Simulation summary

NH4Br in P-43m / r2SCAN+rVV10 / electron effective mass: 0.34 m_e
MgCrO3 in P-1 / r2SCAN+U / E_f: -2.44 eV/atom